MoSe2 (molybdenum(IV) selenide), 2D sheet, 2L, θ = 180°, Se atop Se by hybrid DFT (HSE06) => valence band maximum below the vacuum level 5.73 eV
HgGeSe2, 2D sheet by hybrid DFT (HSE06) (remark: doubtful) => valence band maximum below the vacuum level 5.93 eV
InSe (indium(II) selenide), 2D sheet, 2L, θ = 180°, Se atop Se by PBE+D4 => valence band maximum below the vacuum level 5.73 eV
MoSTe, sheet by r²SCAN+rVV10 (remark: doubtful) => valence band maximum below the vacuum level 6.06 eV